[rev-vdW-DF2//r2SCAN+rVV10] silanol-terminated SiO2(101) in the α-cristobalite structure, αOH = 4.9 OH/nm² (single silanols only), reaction O-Hf(NEtMe)3* + AcOH → O-Hf(NEtMe)2(OAc)* + HNEtMe (co-reactant's ligand exchange; following O-H* + Hf(NEtMe)4 → O-Hf(NEtMe)3* + HNEtMe; the grafted Hf is bonded to one O and one OH of the surface), periodic surface cell, 1.63 nm² (remark: not checked against measurements): adsorption energy before reaction, E(adsorbed) − E(separated) = -0.80 eV, ΔE_rxn from the separated reactants to the separated products, at the most favourable site found = -1.15 eV
[rev-vdW-DF2//r2SCAN+rVV10] Si(111), with one H on each top Si atom, reaction Si-H* + SiCl4 → Si-SiCl3* + HCl (ligand exchange on a hydrogen-ended surface), 1.15 nm² cell (remark: not checked against measurements): E(pre-reaction complex) − E(surface) − E(gas-phase reactant) = -0.31 eV, energy of the separated products relative to the separated reactants = 0.39 eV, energy of the separated products relative to the separated reactants for the best site identified = 0.34 eV, reaction energy from isolated reactants to adsorbed products (before desorption) = 0.19 eV, desorption energy E_des of the gaseous product = 0.20 eV